{"formula": "clean (111) facet of Cu", "case": "reaction [C2H3O2]* + MoCl5 → Cl* + [C2H3O2]MoCl4* at a full inhibitor layer of acetic acid (bound by AcOH → C2H3O2* + ½ H2; 6.7 per nm²), supercell area 1.48 nm², p_gas = 10 Pa", "xc": "transition-state theory on optB88-vdW//r2SCAN+rVV10", "remark": "not checked against measurements; a higher saddle may lie on the way; an unconfirmed saddle; the adsorbed precursor is ionized, so this holds only at about one per cell; the product can fall back, so it assumes a further step that takes 1 s; with estimated vibrations", "log10 of the net rate per site in s⁻¹ at 250 °C, ignoring competing reactions": -7.1, "log10 of the net rate per site in s⁻¹ at 400 °C, ignoring competing reactions": -8.5, "log10 of the net rate per site in s⁻¹ at 550 °C, ignoring competing reactions": -9.4}
{"formula": "bare NiSi(010), in the setting Pnma, whose b is the shortest axis", "case": "reaction RuO4 → RuO3* + O*, 1.13 nm² cell, gas at 10 Pa", "xc": "transition-state theory on rev-vdW-DF2//r2SCAN+rVV10", "remark": "this method missed its lab check on sticking probabilities; a higher saddle may lie on the way; a structure isn't fully relaxed; its electronic state is in doubt; other bonds change too; the adsorbed molecule has a nearly broken bond; the slab has a lower form", "log10 of the net rate per site in s⁻¹ at 150 °C, ignoring competing reactions": 4.3, "log10 of the net rate per site in s⁻¹ at 250 °C, ignoring competing reactions": 4.3, "log10 of the net rate per site in s⁻¹ at 350 °C, ignoring competing reactions": 4.2, "log10 of the net rate per site in s⁻¹ at 450 °C, ignoring competing reactions": 4.2}
{"formula": "amorphous HfO2 with 6.7 OH per nm²", "case": "reaction [C4H9S]* + Ru(tmm)(CO)3 → [C4H9S]Ru(tmm)(CO)2* + CO (Ru(tmm)(CO)3 = tricarbonyl(trimethylenemethane)ruthenium) at a full inhibitor layer of butanethiol (bound by BuSH + OH* → C4H9S* + H2O; 3.3 per nm²), 1.19 nm² cell, gas at 10 Pa", "xc": "transition-state theory on r2SCAN+rVV10", "remark": "not checked against measurements; an unconfirmed saddle; one patch of a glass that a learned potential made; with estimated vibrations", "log10 of the net rate per site in s⁻¹ at 150 °C, ignoring competing reactions": -12.5, "log10 of the net rate per site in s⁻¹ at 250 °C, ignoring competing reactions": -10.1, "log10 of the net rate per site in s⁻¹ at 350 °C, ignoring competing reactions": -8.5}
{"formula": "AlN(0001), with NH2 on three in four of the top Al atoms and NH3 on the rest", "case": "reaction N-H* + Ru(C6H6)(chd) → N-Ru(chd)(C6H6·H)* (Ru(C6H6)(chd) = (benzene)(1,3-cyclohexadiene)ruthenium), 1.00 nm² cell, gas at 10 Pa", "xc": "transition-state theory on ωB97M-V//r2SCAN+rVV10", "remark": "r2SCAN+rVV10 missed its lab check on sticking probabilities; a higher saddle may lie on the way; a lower path may exist; the polar slab has an unscreened field; the product can fall back, so it assumes a further step that takes 1 s; with estimated vibrations", "log10 of the net rate per site in s⁻¹ at 150 °C, ignoring competing reactions": -42.8, "log10 of the net rate per site in s⁻¹ at 250 °C, ignoring competing reactions": -37.5, "log10 of the net rate per site in s⁻¹ at 350 °C, ignoring competing reactions": -33.9, "log10 of the net rate per site in s⁻¹ at 450 °C, ignoring competing reactions": -31.3}
{"formula": "bare TiN(100)", "case": "reaction [C4H9S]* + Mo(NMe2)4 → NMe2* + [C4H9S]Mo(NMe2)3 (Mo(NMe2)4 = tetrakis(dimethylamido)molybdenum) at a full inhibitor layer of butanethiol (bound by BuSH → C4H9S* + ½ H2; 5.6 per nm²), 1.78 nm² cell, gas at 10 Pa", "xc": "transition-state theory on r2SCAN+rVV10", "remark": "not checked against measurements; from a constrained structure, not a true saddle; its electronic state is in doubt; the final products' energy is unknown; the reference layer relaxed to a lower form; with estimated vibrations", "log10 of the net rate per site in s⁻¹ at 150 °C, ignoring competing reactions": -83.6, "log10 of the net rate per site in s⁻¹ at 250 °C, ignoring competing reactions": -68.9, "log10 of the net rate per site in s⁻¹ at 350 °C, ignoring competing reactions": -58.9}
{"formula": "amorphous Si3N4 with 4.3 NH2 and 4.3 NH per nm²", "case": "reaction Ru(tmm)(CO)3 → Ru(tmm)(CO)2* + CO (Ru(tmm)(CO)3 = tricarbonyl(trimethylenemethane)ruthenium) at a full inhibitor layer of hexafluoroacetylacetone (enol) (bound by Hhfac + NH2* → C5HO2F6* + NH3; 1.7 per nm²), less one molecule per cell,, 1.16 nm² cell, gas at 10 Pa", "xc": "transition-state theory on ωB97M-V//r2SCAN+rVV10", "remark": "not checked against measurements; an unconfirmed saddle; its edge-sharing tetrahedra may be unusually reactive; one patch of a glass that a learned potential made; the slab has a lower form; with estimated vibrations", "log10 of the net rate per site in s⁻¹ at 150 °C, ignoring competing reactions": -12.7, "log10 of the net rate per site in s⁻¹ at 250 °C, ignoring competing reactions": -10.3, "log10 of the net rate per site in s⁻¹ at 350 °C, ignoring competing reactions": -8.7}
{"formula": "amorphous TiO2 with 4.1 OH per nm²", "case": "reaction [C5H7O2]* + MoCl5 → Cl* + [C5H7O2]MoCl4* at a full inhibitor layer of acetylacetone (enol) (bound by Hacac + OH* → C5H7O2* + H2O; 2.0 per nm²), 1.46 nm² cell, gas at 10 Pa", "xc": "transition-state theory on r2SCAN+rVV10", "remark": "not checked against measurements; from a constrained structure, not a true saddle; in the adsorbed product the ligand only bridges to the surface; one patch of a glass that a learned potential made; the constraint may raise the top; the product can fall back, so it assumes a further step that takes 1 s; with estimated vibrations", "log10 of the net rate per site in s⁻¹ at 250 °C, ignoring competing reactions": -4.9, "log10 of the net rate per site in s⁻¹ at 400 °C, ignoring competing reactions": -6.9, "log10 of the net rate per site in s⁻¹ at 550 °C, ignoring competing reactions": -8.2}
{"formula": "bare W(110)", "case": "reaction HCOOH → O2CH* + H* (by O-H scission), 1.13 nm² cell, gas at 10 Pa", "xc": "transition-state theory on optB88-vdW//r2SCAN+rVV10", "remark": "r2SCAN+rVV10 missed its lab check on sticking probabilities; with estimated vibrations", "log10 of the net rate per site in s⁻¹ at 150 °C, ignoring competing reactions": 4.5, "log10 of the net rate per site in s⁻¹ at 250 °C, ignoring competing reactions": 4.5, "log10 of the net rate per site in s⁻¹ at 350 °C, ignoring competing reactions": 4.5, "log10 of the net rate per site in s⁻¹ at 450 °C, ignoring competing reactions": 4.5}